Computed values

compound & space group & case & functional & result \\
\hline
zinc tantalum vanadium oxide Zn32Ta15VO72 & P3, No. 143 & - & r2SCAN & net magnetization 0.0 μ_B/atom \\
sarcopside-type Ni3(PO4)2 & - & - & r²SCAN+U+rVV10 & shear modulus G 65 GPa; Young's modulus E 164 GPa \\
Sc8C3OS4 & R-3m, No. 166 & - & r²SCAN+rVV10 & shear modulus G 101 GPa; Young's modulus E 242 GPa \\
Y4Co4Ga & C2/m & (010) surface, slab: large & r2SCAN & r²SCAN adsorption energy of O -3.418 eV \\
Ag2Al2Te3Se & C2, No. 5 & element: Al & r2SCAN & avg. screening shift (Al 2p3/2) 0.63 eV \\
orthorhombic La2Ti2O7 & Cmc21, No. 36 & - & r2SCAN & shear modulus G 71 GPa; Young's modulus E 183 GPa \\
lithium protactinium oxide LiPa3O8 & I4/mmm, No. 139 & - & HSE06 & theoretical electronic band gap 4.3 eV \\
Cu2MgSnTe4 & I-42m & carriers: holes & HSE06 & mh* in the lightest direction (HSE06) 0.45 m₀; HSE06-calculated hole mass mh along the highest-mass direction 0.49 m₀; assured m*_DOS,h (HSE06) 0.67 m₀; p-type Fermi surface complexity factor calculated with the HSE06 hybrid functional 1.7; assured p-type complexity factor at the HSE06 level 1.7; minimum vertical separation between the two highest valence bands near the VBM (HSE06) 0.01 eV \\
barium gallium arsenide BaGa2As2 & P21/c, No. 14 & - & HSE06 & theoretical minimum direct energy gap 1.82 eV; theoretical electronic band gap Eg with SOC included 1.66 eV \\
intermetallic Pd7In5 & C2/m, No. 12 & - & r2SCAN & ΔHf -0.6 eV/atom \\
beryllium cadmium tin phosphide BeCdSn2P4 & I-4, No. 82 & - & r²SCAN with spin-orbit coupling & Rashba contribution to the spin texture at the conduction band edge (r2SCAN) 39 %; fraction of the CBM spin texture along a single axis (r2SCAN) 97 %; overall single-axis fraction of the CBM spin texture (r2SCAN) 49 %; valley splitting energy at the top of the valence band with the r2SCAN meta-GGA 0.000 meV \\
Ag2ZnSnTeS3 & Cm & - & r²SCAN+rVV10 & Eb (hydrogenic donor) 13.7 meV; hydrogenic donor radius 48.0 Å; static dielectric constant for point-charge screening 10.9 \\
Zr5Sn3 & P63/mcm & - & r²SCAN+rVV10, at 300 K with vibrations & r2SCAN volume at 300 K including vibrational effects 22.73 Å³/atom \\
intermetallic HoPd2In7(1 1 6) surface & I4/mmm, No. 139 & - & RPBE & RPBE-calculated hydrogen adsorption energy ΔE_H* 0.11 eV \\
thallium sulfide Tl2S3 & R-3m, No. 166 & - & r²SCAN+rVV10 & exfoliation energy 21.4 meV/Å² \\
strontium magnesium phosphide SrMg2P2 & P-3m1, No. 164 & - & HSE06 & volume 23 Å³/atom \\